First-principles data

Task: estimate the PBEsol result for CsLaTe2 (space group R-3m) (compare: mixture).
Answer: PBEsol band gap 1.52 eV

Task: estimate the r²SCAN+U result for Fe2ZrO5 (space group Cmcm).
Answer: atomic volume 12 Å³ per atom

Task: estimate the r2SCAN result for the KZnSb(11-22) surface (space group P-6m2).
Answer: E_surf 0.4 J/m2

Task: estimate the the RPA on formation and cohesion (on r²SCAN's orbitals) result for ScTiO (space group P4/nmm).
Answer: RPA cohesive energy 5.70 eV per atom

Q: What does r2SCAN give for ZnNi2O4 (space group I4_1/a)?
A: The magnetic moment is 0.3 μ_B/atom.

Q: What does r2SCAN give for the Ti2ZnGa3(1 3 1) surface (space group Cmmm)?
A: The WF is 4.4 eV.

Task: estimate the r2SCAN result for C15 LaOs2.
Answer: formation energy from the elements 0.0 eV per atom

Q: What does diffusion Monte Carlo on cohesion (with LDA's fixed nodes, against r²SCAN) give for Mg6SiO8 (space group Fm-3m)?
A: The diffusion Monte Carlo correction to the cohesive energy is -0.09 eV per atom.

Task: estimate the HSE06, with r²SCAN's spin-orbit correction result for YGa3S6 (space group R-3).
Answer: calculated absorber band gap in the cell 2.23 eV

Q: What does r2SCAN give for Mn3Ni5 (space group Cmmm)?
A: The atomic volume is 11 Å³ per atom.

Task: estimate the the RPA on the bulk modulus (on r²SCAN's orbitals) result for Zn2InGaO5 (space group P6_3/mmc).
Answer: B_RPA 172.9 GPa

Task: estimate the diffusion Monte Carlo on cohesion (with LDA's fixed nodes) result for Ca2(CN2)I2 (space group C2/m).
Answer: E_coh (DMC) 4.73 eV per atom

Task: estimate the diffusion Monte Carlo on cohesion (with LDA's fixed nodes, against r²SCAN) result for CaH4P2O8 (space group P-1).
Answer: diffusion Monte Carlo correction to the cohesive energy -0.05 eV per atom

Task: estimate the r2SCAN result for PbY2O2 (space group I4/mmm).
Answer: shear elastic modulus 33 GPa and Young's modulus 85 GPa

Task: estimate the r2SCAN result for MnPd7 (space group Fm-3m).
Answer: formation energy from the elements -0.2 eV per atom

Task: estimate the the RPA on formation and cohesion (on r²SCAN's orbitals) result for MgTiN2 (space group R-3m) (remark: from hcp Ti).
Answer: formation energy from exact exchange plus RPA correlation (EXX+RPA) -1.44 eV per atom